TiO2-II in Pbcn, Ga incorporated on the Ti sublattice (Ga_Ti), 25% Ga-doped by DFT (r2SCAN) → net spin moment of the cell 1 μB, largest spin moment on one atom 0.392 μB
B2AsSb in P-4m2, neutral vacancy on the Sb sublattice (V_Sb), 32-atom simulation cell by DFT (PBE) → net spin moment of the cell 0.924 μB, largest spin moment on one atom 0.150 μB
lead tin oxide (Pb3SnO4) in P4mm, Cu incorporated on the Sn sublattice (Cu_Sn), 1 out of 4 by rev-vdW-DF2 → net spin moment of the cell 1 μB, largest spin moment on one atom 0.514 μB
indium gallium nitride (InGaN2) in I-42d, neutral vacancy on the Ga sublattice (V_Ga), 32-atom simulation cell by DFT (PBEsol) → net spin moment of the cell 2.998 μB, largest spin moment on one atom 0.437 μB
Sr2NBr in R-3m, O substituting for N, 1 in 7 by DFT (r2SCAN) (remark: doubtful) → net spin moment of the cell 0.001 μB, largest spin moment on one atom 0.000 μB
YScIn2Al2N6 in P3m1, neutral vacancy on the N sublattice (V_N) (site 2 of 6), 36-atom simulation cell by DFT (PBEsol) (remark: doubtful) → net spin moment of the cell 0.191 μB, largest spin moment on one atom 0.009 μB
2H-SiC in P6_3mc, neutral vacancy on the C sublattice (V_C), 48-atom simulation cell by DFT-LDA → net spin moment of the cell 0.012 μB, largest spin moment on one atom 0.001 μB
Mg4SeTe3 in P-4m2, As incorporated on the Se sublattice (As_Se), 1 out of 4 by DFT (PBEsol) → net spin moment of the cell 1.001 μB, largest spin moment on one atom 0.287 μB
CsRbO6Cl2 in R3m, Te incorporated on the Cl sublattice (Te_Cl) (site 2 of 2), 1 out of 6 by DFT-LDA → net spin moment of the cell 1.001 μB, largest spin moment on one atom 0.193 μB
CdZnSSe in P3m1, Sb incorporated on the Se sublattice (Sb_Se) (next to 1 Cd and 3 Zn), 1 out of 8 by PBE+D3(BJ) (remark: doubtful: the moment doesn't fit the electron count, so bands are partly filled on this k-mesh) → net spin moment of the cell 0.556 μB, largest spin moment on one atom 0.295 μB
Si5Ge3 in P-43m, neutral Si vacancy (next to 4 Si), 32-atom cell by DFT (PBEsol) (remark: doubtful: the moment doesn't fit the electron count, so bands are partly filled on this k-mesh) → net spin moment of the cell 0.667 μB, largest spin moment on one atom 0.038 μB
Ge5SiN8 in Pm, Ga incorporated on the Ge sublattice (Ga_Ge) (site 1 of 5), 1 out of 10 by WC (remark: doubtful) → net spin moment of the cell 0.013 μB, largest spin moment on one atom 0.074 μB
Al2PAs in Pm, neutral vacancy on the Al sublattice (V_Al) (site 2 of 6), 24-atom simulation cell by DFT (r2SCAN) (remark: doubtful: the cell, or its vacuum, may be too small for this result) → net spin moment of the cell 0.998 μB, largest spin moment on one atom 0.226 μB
scandium indium nitride (Sc4InN5) in R-3m, neutral N interstitial (N_i), 30-atom simulation cell by vdW-DF-C09 (remark: doubtful: the moment doesn't fit the electron count, so bands are partly filled on this k-mesh) → net spin moment of the cell 0.756 μB, largest spin moment on one atom 0.188 μB
CuPt-ordered InGaAs2 in R3m, neutral vacancy on the In sublattice (V_In), 28-atom simulation cell by PBE+D3(BJ) (remark: doubtful: the moment doesn't fit the electron count, so bands are partly filled on this k-mesh) → net spin moment of the cell 0.780 μB, largest spin moment on one atom 0.434 μB
BaAlBO3F2 in P-62c, K substituting for Ba, 1 in 6 by DFT (PBEsol) → net spin moment of the cell 1 μB, largest spin moment on one atom 0.043 μB
LiNaClBr in R3m, S incorporated on the Br sublattice (S_Br), (0001)-oriented, in-plane biaxial strain of -1.5%, 1 of 7 sites doped by DFT (PBEsol) → net spin moment of the cell 1 μB, largest spin moment on one atom 0.770 μB
InAlP2 in P-4m2, neutral P vacancy (next to 4 Al), 32-atom cell by DFT (PBEsol) (remark: doubtful) → net spin moment of the cell 0.999 μB
chalcopyrite AgAlSe2, Hg incorporated on the Al sublattice (Hg_Al), 1 out of 8 by DFT (r2SCAN) (remark: doubtful: the moment doesn't fit the electron count, so bands are partly filled on this k-mesh) → net spin moment of the cell 0.762 μB, largest spin moment on one atom 0.064 μB
CuAu-ordered InAlAs2 in P-4m2, neutral vacancy on the In sublattice (V_In), biaxially strained by -2.4% in the (001) plane, cell of 32 atoms by DFT (PBE) (remark: doubtful) → net spin moment of the cell 0.038 μB, largest spin moment on one atom 0.002 μB
cesium iodide (CsI) in Fm-3m, neutral vacancy on the Cs sublattice (V_Cs), 32-atom simulation cell by DFT (PBEsol) → net spin moment of the cell 0.977 μB, largest spin moment on one atom 0.076 μB
GaB2Al3N6 in P31m, neutral vacancy on the B sublattice (V_B), 36-atom simulation cell by DFT (PBEsol) (remark: doubtful) → net spin moment of the cell 3 μB
ZrSn2S5Se in P3m1, P incorporated on the Se sublattice (P_Se), 1 out of 4 by DFT-LDA (remark: doubtful: the moment doesn't fit the electron count, so bands are partly filled on this k-mesh) → net spin moment of the cell 0.778 μB, largest spin moment on one atom 0.303 μB
Sr3Fe2O5Br2 in I4/mmm, Cd substituting for Fe, 1 in 4 by PBE+D3(BJ) (remark: not the ground state) → net spin moment of the cell 12.89 μB, largest spin moment on one atom 3.334 μB